| formula | space group | system | theory | total magnetic moment per cell [μB] | largest single-site spin moment (m_max) [μB] |
|---|---|---|---|---|---|
| CaInClBr2 | Cmcm | neutral Vac_{Cl} defect, periodic cell with 30 atoms | rVV10 | 1 | 0.141 |